r²SCAN run on amorphous InGaZnO4 with a low mass density of 4.75 g cm⁻³, O atom (bonded to 1 In and 2 Ga; 3.30 Å from the defect) at interstitial H (charge -1; as H on metal; nearest metals In at 1.8 Å, Ga at 2.8 Å, In at 3.1 Å, In at 3.1 Å and Zn at 3.2 Å) (remark: not checked against measurements; a learned potential made the glass; usually not the lowest form at this charge; without the cell's charged background, about 0.2 eV higher per unit of positive charge; with the core hole its sign may differ) finished: ΔEB(O 1s, initial state) with respect to the pristine-film O average = -0.24 eV, O 1s BE shift (initial state only, same atom, defective minus pristine) = -0.19 eV
r²SCAN run on amorphous In-Ga-Zn oxide (In:Ga:Zn = 5:1:3), O atom (bonded to 4 In; to 3 In without the defect; 3.96 Å from the defect) at an O vacancy (charge +2; the missing O was bonded to 2 In and 1 Zn; nearest metals Zn at 2.2 Å, In at 2.3 Å, In at 2.7 Å, Zn at 3.2 Å and In at 3.3 Å) (remark: not checked against measurements; a learned potential made the glass; without the cell's charged background, about 0.2 eV higher per unit of positive charge; with the core hole its sign may differ) finished: ΔEB(O 1s, initial state) with respect to the pristine-film O average = 0.47 eV, O 1s BE shift (initial state only, same atom, defective minus pristine) = 0.46 eV
r²SCAN run on amorphous In-Ga-Zn oxide (In:Ga:Zn = 10:1:1), O atom (bonded to 3 In; 3.33 Å from the defect) at an O vacancy holding one H (charge +1; as H on metal; the missing O was bonded to 3 In; nearest metals In at 1.8 Å, In at 2.2 Å, In at 2.3 Å, In at 3.2 Å and In at 3.6 Å) (remark: not checked against measurements; a learned potential made the glass; without the cell's charged background, about 0.2 eV higher per unit of positive charge; with the core hole its sign may differ) finished: ΔEB(O 1s, initial state) with respect to the pristine-film O average = 0.15 eV, O 1s BE shift (initial state only, same atom, defective minus pristine) = 0.15 eV
r²SCAN run on amorphous In-Ga oxide (In:Ga = 1:5), O atom (bonded to 3 Ga; 2.77 Å from the defect) at an O vacancy (charge 0; the missing O was bonded to 3 Ga; nearest metals Ga at 1.4 Å, Ga at 1.5 Å, Ga at 2.3 Å, Ga at 2.7 Å and Ga at 3.4 Å) (remark: not checked against measurements; a learned potential made the glass; includes a lasting rearrangement of the glass; with the core hole its sign may differ) finished: ΔEB(O 1s, initial state) with respect to the pristine-film O average = 0.11 eV, O 1s BE shift (initial state only, same atom, defective minus pristine) = 0.37 eV
r²SCAN run on amorphous indium-gallium oxide (3:1 In:Ga), O atom (bonded to 4 In; 3.31 Å from the defect) at interstitial H (charge -1; as a hydroxyl; nearest metals In at 2.6 Å, In at 2.6 Å, In at 3.2 Å, Ga at 3.2 Å and In at 3.3 Å) (remark: not checked against measurements; a learned potential made the glass; it may ionize in a larger cell; metals trap two of the electrons, and in HSE06 such forms are almost never as stable as charge +1; without the cell's charged background, about 0.2 eV higher per unit of positive charge; with the core hole its sign may differ) finished: ΔEB(O 1s, initial state) with respect to the pristine-film O average = -0.07 eV, O 1s BE shift (initial state only, same atom, defective minus pristine) = -0.06 eV
r²SCAN run on amorphous InGaZnO_x (In/Ga/Zn molar ratio 1/1/2), O atom (bonded to 1 In and 2 Ga; 3.41 Å from the defect) at an O vacancy holding one H (charge -1; as H on metal; the missing O was bonded to 2 Ga and 1 Zn; nearest metals In at 1.8 Å, Zn at 2.1 Å, Ga at 2.7 Å, In at 3.0 Å and Ga at 3.1 Å) (remark: not checked against measurements; a learned potential made the glass; it may ionize in a larger cell; metals trap two of the electrons, and in HSE06 such forms are almost never as stable as charge +1; without the cell's charged background, about 0.2 eV higher per unit of positive charge; with the core hole its sign may differ) finished: ΔEB(O 1s, initial state) with respect to the pristine-film O average = -0.19 eV, O 1s BE shift (initial state only, same atom, defective minus pristine) = -0.13 eV
r²SCAN run on non-crystalline Ga2O3, O atom (of a hydroxyl; neighbours Ga at 1.88 Å (which has 5 O), Ga at 2.08 Å (6 O); H at 0.968 Å; 0.97 Å from the defect) at interstitial H (charge -1; as a hydroxyl; nearest metals Ga at 2.4 Å, Ga at 2.4 Å, Ga at 2.8 Å, Ga at 3.2 Å and Ga at 3.4 Å) (remark: not checked against measurements; a learned potential made the glass; metals trap two of the electrons, and in HSE06 such forms are almost never as stable as charge +1; includes a lasting rearrangement of the glass; without the cell's charged background, about 0.2 eV higher per unit of positive charge; with the core hole its sign may differ) finished: ΔEB(O 1s, initial state) with respect to the pristine-film O average = 0.29 eV, O 1s BE shift (initial state only, same atom, defective minus pristine) = 0.23 eV
r²SCAN run on amorphous In-Ga-Zn oxide (In:Ga:Zn = 3:1:1), O atom (bonded to 3 In and 1 Zn; 3.69 Å from the defect) at an O vacancy holding one H (charge -1; as H on metal; the missing O was bonded to 2 In and 1 Zn; nearest metals In at 1.6 Å, In at 2.1 Å, In at 2.2 Å, Zn at 2.6 Å and Zn at 3.1 Å) (remark: not checked against measurements; a learned potential made the glass; it may ionize in a larger cell; metals trap two of the electrons, and in HSE06 such forms are almost never as stable as charge +1; without the cell's charged background, about 0.2 eV higher per unit of positive charge; with the core hole its sign may differ) finished: ΔEB(O 1s, initial state) with respect to the pristine-film O average = -0.28 eV, O 1s BE shift (initial state only, same atom, defective minus pristine) = 0.14 eV
r²SCAN run on amorphous indium-zinc oxide (5:1 In:Zn), O atom (bonded to 2 In and 2 Zn; 3.30 Å from the defect) at interstitial H (charge -1; as H on metal; nearest metals In at 1.9 Å, In at 1.9 Å, Zn at 2.8 Å, Zn at 2.9 Å and In at 3.1 Å) (remark: not checked against measurements; a learned potential made the glass; usually not the lowest form at this charge; includes a lasting rearrangement of the glass; without the cell's charged background, about 0.2 eV higher per unit of positive charge; with the core hole its sign may differ) finished: ΔEB(O 1s, initial state) with respect to the pristine-film O average = -0.20 eV, O 1s BE shift (initial state only, same atom, defective minus pristine) = -0.13 eV
r²SCAN run on amorphous InGaZnO_x (In/Ga/Zn molar ratio 4/2/3), O atom (bonded to 2 In and 1 Ga; 2.63 Å from the defect) at an O vacancy (charge 0; the missing O was bonded to 1 In, 1 Ga and 1 Zn; nearest metals Ga at 1.5 Å, Zn at 1.6 Å, In at 2.1 Å, In at 3.2 Å and In at 3.4 Å) (remark: not checked against measurements; a learned potential made the glass; with the core hole its sign may differ) finished: ΔEB(O 1s, initial state) with respect to the pristine-film O average = -0.04 eV, O 1s BE shift (initial state only, same atom, defective minus pristine) = -0.11 eV
r²SCAN run on amorphous InGaZnO_x (In/Ga/Zn molar ratio 1/2/1), O atom (bonded to 3 Ga; 3.09 Å from the defect) at interstitial H (charge -1; as a hydroxyl; nearest metals Zn at 2.4 Å, Ga at 2.5 Å, Zn at 2.6 Å, Ga at 2.7 Å and Zn at 2.7 Å) (remark: not checked against measurements; a learned potential made the glass; it may ionize in a larger cell; metals trap two of the electrons, and in HSE06 such forms are almost never as stable as charge +1; without the cell's charged background, about 0.2 eV higher per unit of positive charge; with the core hole its sign may differ) finished: ΔEB(O 1s, initial state) with respect to the pristine-film O average = -0.09 eV, O 1s BE shift (initial state only, same atom, defective minus pristine) = -0.28 eV
r²SCAN run on non-crystalline In2O3, O atom (bonded to 4 In; 3.57 Å from the defect) at an O vacancy holding two H (charge +2; as one H on metal and a hydroxyl; the missing O was bonded to 4 In; nearest metals In at 2.0 Å, In at 2.3 Å, In at 2.4 Å, In at 3.0 Å and In at 3.7 Å) (remark: not checked against measurements; a learned potential made the glass; without the cell's charged background, about 0.2 eV higher per unit of positive charge; with the core hole its sign may differ) finished: ΔEB(O 1s, initial state) with respect to the pristine-film O average = 0.09 eV, O 1s BE shift (initial state only, same atom, defective minus pristine) = -0.12 eV
r²SCAN run on amorphous InGaZnO_x (In/Ga/Zn molar ratio 1/3/2), O atom (bonded to 2 Ga and 1 Zn; 3.49 Å from the defect) at interstitial H (charge -1; as H on metal; nearest metals Ga at 1.6 Å, Ga at 2.5 Å, Zn at 2.8 Å, Zn at 2.9 Å and Zn at 3.4 Å) (remark: not checked against measurements; a learned potential made the glass; usually not the lowest form at this charge; includes a lasting rearrangement of the glass; without the cell's charged background, about 0.2 eV higher per unit of positive charge; with the core hole its sign may differ) finished: ΔEB(O 1s, initial state) with respect to the pristine-film O average = -0.26 eV, O 1s BE shift (initial state only, same atom, defective minus pristine) = 0.00 eV
r²SCAN run on amorphous InGaZnO_x (In/Ga/Zn molar ratio 4/1/1), O atom (bonded to 3 In; 2.93 Å from the defect) at interstitial H (charge +1; as a hydroxyl; nearest metals Zn at 2.5 Å, In at 2.6 Å, Ga at 2.6 Å, In at 2.7 Å and In at 3.0 Å) (remark: not checked against measurements; a learned potential made the glass; without the cell's charged background, about 0.2 eV higher per unit of positive charge; with the core hole its sign may differ) finished: ΔEB(O 1s, initial state) with respect to the pristine-film O average = -0.56 eV, O 1s BE shift (initial state only, same atom, defective minus pristine) = -0.06 eV
r²SCAN run on amorphous gallium-zinc oxide (1:2 Ga:Zn), O atom (bonded to 2 Ga and 2 Zn; 3.89 Å from the defect) at interstitial H (charge -1; as a hydroxyl; nearest metals Zn at 2.4 Å, Ga at 2.4 Å, Zn at 2.4 Å, Zn at 2.7 Å and Zn at 2.7 Å) (remark: not checked against measurements; a learned potential made the glass; metals trap two of the electrons, and in HSE06 such forms are almost never as stable as charge +1; without the cell's charged background, about 0.2 eV higher per unit of positive charge; with the core hole its sign may differ) finished: ΔEB(O 1s, initial state) with respect to the pristine-film O average = 0.86 eV, O 1s BE shift (initial state only, same atom, defective minus pristine) = 0.36 eV
r²SCAN run on amorphous In-Ga oxide (In:Ga = 1:1), O atom (bonded to 2 In and 1 Ga; to 1 In and 2 Ga without the defect; 2.96 Å from the defect) at interstitial H (charge +1; as a hydroxyl; nearest metals Ga at 2.3 Å, Ga at 2.3 Å, Ga at 2.5 Å, Ga at 2.9 Å and In at 3.2 Å) (remark: not checked against measurements; a learned potential made the glass; without the cell's charged background, about 0.2 eV higher per unit of positive charge; with the core hole its sign may differ) finished: ΔEB(O 1s, initial state) with respect to the pristine-film O average = -0.38 eV, O 1s BE shift (initial state only, same atom, defective minus pristine) = -0.01 eV
r²SCAN run on amorphous indium-zinc oxide (1:1 In:Zn), O atom (bonded to 1 In and 3 Zn; 2.56 Å from the defect) at interstitial H (charge +1; as a hydroxyl; nearest metals Zn at 2.4 Å, In at 2.5 Å, Zn at 2.6 Å, In at 2.7 Å and Zn at 2.7 Å) (remark: not checked against measurements; a learned potential made the glass; includes a lasting rearrangement of the glass; without the cell's charged background, about 0.2 eV higher per unit of positive charge; with the core hole its sign may differ) finished: ΔEB(O 1s, initial state) with respect to the pristine-film O average = 0.01 eV, O 1s BE shift (initial state only, same atom, defective minus pristine) = 0.08 eV
r²SCAN run on amorphous InGaZnO_x (In/Ga/Zn molar ratio 2/1/1), O atom (bonded to 2 In, 1 Ga and 1 Zn; 3.29 Å from the defect) at interstitial H (charge +1; as a hydroxyl; nearest metals Zn at 2.4 Å, Ga at 2.5 Å, In at 2.7 Å, Zn at 2.8 Å and Ga at 3.1 Å) (remark: not checked against measurements; a learned potential made the glass; without the cell's charged background, about 0.2 eV higher per unit of positive charge; with the core hole its sign may differ) finished: ΔEB(O 1s, initial state) with respect to the pristine-film O average = 0.14 eV, O 1s BE shift (initial state only, same atom, defective minus pristine) = 0.12 eV
PBEsol on HSE06 geometries run on SiO2 on Si(110) (model 2), model's only O atom bonded to one H and one Si in the amorphous SiO2 in a stack (remark: atoms' shifts narrowly missed their lab check; one small model of the interface) finished: oxygen 1s core-level binding-energy shift (initial state) from the average over the amorphous SiO2 interior = -0.17 eV
r²SCAN run on amorphous indium-zinc oxide (2:1 In:Zn), O atom (bonded to 3 In and 1 Zn; 3.73 Å from the defect) at interstitial H (charge +1; as a hydroxyl; nearest metals Zn at 2.7 Å, In at 2.7 Å, In at 2.9 Å, Zn at 3.0 Å and In at 3.2 Å) (remark: not checked against measurements; a learned potential made the glass; without the cell's charged background, about 0.2 eV higher per unit of positive charge; with the core hole its sign may differ) finished: ΔEB(O 1s, initial state) with respect to the pristine-film O average = 0.35 eV, O 1s BE shift (initial state only, same atom, defective minus pristine) = -0.36 eV
r²SCAN run on amorphous InGaZnO_x (In/Ga/Zn molar ratio 2/1/2), O atom (bonded to 2 Ga and 1 Zn; to 1 In and 2 Ga without the defect; 2.65 Å from the defect) at interstitial H (charge -1; as H on metal; nearest metals Ga at 1.7 Å, Ga at 1.8 Å, In at 2.7 Å, Zn at 3.0 Å and Ga at 3.3 Å) (remark: not checked against measurements; a learned potential made the glass; usually not the lowest form at this charge; without the cell's charged background, about 0.2 eV higher per unit of positive charge; with the core hole its sign may differ) finished: ΔEB(O 1s, initial state) with respect to the pristine-film O average = -0.27 eV, O 1s BE shift (initial state only, same atom, defective minus pristine) = -0.28 eV
r²SCAN run on amorphous Ga-Zn oxide (Ga:Zn = 5:1), O atom (bonded to 3 Ga; 3.07 Å from the defect) at an O vacancy (charge 0; the missing O was bonded to 2 Ga and 2 Zn; nearest metals Zn at 1.6 Å, Ga at 1.6 Å, Zn at 2.2 Å, Ga at 2.3 Å and Ga at 3.2 Å) (remark: not checked against measurements; a learned potential made the glass; with the core hole its sign may differ) finished: ΔEB(O 1s, initial state) with respect to the pristine-film O average = 0.69 eV, O 1s BE shift (initial state only, same atom, defective minus pristine) = 0.22 eV
r²SCAN run on amorphous InGaZnO_x (In/Ga/Zn molar ratio 1/3/6), O atom (bonded to 1 Ga and 3 Zn; 3.94 Å from the defect) at interstitial H (charge -1; as a hydroxyl; nearest metals Zn at 2.4 Å, Zn at 2.4 Å, Zn at 2.6 Å, Zn at 2.7 Å and In at 2.7 Å) (remark: not checked against measurements; a learned potential made the glass; it may ionize in a larger cell; metals trap two of the electrons, and in HSE06 such forms are almost never as stable as charge +1; without the cell's charged background, about 0.2 eV higher per unit of positive charge; with the core hole its sign may differ) finished: ΔEB(O 1s, initial state) with respect to the pristine-film O average = 0.29 eV, O 1s BE shift (initial state only, same atom, defective minus pristine) = 0.00 eV
r²SCAN run on amorphous InGaZnO_x (In/Ga/Zn molar ratio 2/2/1), O atom (bonded to 2 In and 1 Ga; to 2 In, 1 Ga and 1 Zn without the defect; 3.74 Å from the defect) at interstitial H (charge +1; as a hydroxyl; nearest metals Ga at 2.3 Å, Ga at 2.4 Å, Ga at 2.6 Å, Zn at 2.7 Å and In at 2.7 Å) (remark: not checked against measurements; a learned potential made the glass; without the cell's charged background, about 0.2 eV higher per unit of positive charge; with the core hole its sign may differ) finished: ΔEB(O 1s, initial state) with respect to the pristine-film O average = 0.00 eV, O 1s BE shift (initial state only, same atom, defective minus pristine) = -0.03 eV
r²SCAN run on amorphous InGaZnO_x (In/Ga/Zn molar ratio 5/1/6), O atom (bonded to 4 In; 2.91 Å from the defect) at interstitial H (charge -1; as a hydroxyl; nearest metals Zn at 2.3 Å, In at 2.6 Å, In at 2.8 Å, Zn at 2.9 Å and In at 2.9 Å) (remark: not checked against measurements; a learned potential made the glass; it may ionize in a larger cell; metals trap two of the electrons, and in HSE06 such forms are almost never as stable as charge +1; without the cell's charged background, about 0.2 eV higher per unit of positive charge; with the core hole its sign may differ) finished: ΔEB(O 1s, initial state) with respect to the pristine-film O average = -0.12 eV, O 1s BE shift (initial state only, same atom, defective minus pristine) = -0.10 eV
r²SCAN run on amorphous InGaZnO_x (In/Ga/Zn molar ratio 1/4/1), O atom (bonded to 1 In and 3 Ga; to 1 In and 2 Ga without the defect; 2.43 Å from the defect) at an O vacancy holding one H (charge +1; as H on metal; the missing O was bonded to 3 Ga; nearest metals Ga at 1.8 Å, Ga at 2.0 Å, Ga at 2.2 Å, Ga at 3.1 Å and Zn at 3.1 Å) (remark: not checked against measurements; a learned potential made the glass; without the cell's charged background, about 0.2 eV higher per unit of positive charge; with the core hole its sign may differ) finished: ΔEB(O 1s, initial state) with respect to the pristine-film O average = 0.03 eV, O 1s BE shift (initial state only, same atom, defective minus pristine) = 0.51 eV
r²SCAN run on amorphous In-Ga-Zn oxide (In:Ga:Zn = 2:1:3), O atom (bonded to 3 In and 1 Zn; 2.73 Å from the defect) at an O vacancy holding one H (charge -1; as H on metal; the missing O was bonded to 2 In and 1 Zn; nearest metals Zn at 1.8 Å, In at 2.1 Å, In at 2.3 Å, In at 3.3 Å and In at 3.4 Å) (remark: not checked against measurements; a learned potential made the glass; metals trap two of the electrons, and in HSE06 such forms are almost never as stable as charge +1; includes a lasting rearrangement of the glass; without the cell's charged background, about 0.2 eV higher per unit of positive charge; with the core hole its sign may differ) finished: ΔEB(O 1s, initial state) with respect to the pristine-film O average = 0.00 eV, O 1s BE shift (initial state only, same atom, defective minus pristine) = 0.20 eV
r²SCAN run on amorphous InGaZnO_x (In/Ga/Zn molar ratio 1/1/4), O atom (bonded to 1 In, 1 Ga and 2 Zn; 3.34 Å from the defect) at an O vacancy holding two H (charge 0; as two H on metals; the missing O was bonded to 1 In and 3 Zn; nearest metals Zn at 1.9 Å, Zn at 2.1 Å, Zn at 2.3 Å, In at 2.6 Å and Zn at 3.1 Å) (remark: not checked against measurements; a learned potential made the glass; with the core hole its sign may differ) finished: ΔEB(O 1s, initial state) with respect to the pristine-film O average = 0.88 eV, O 1s BE shift (initial state only, same atom, defective minus pristine) = 0.18 eV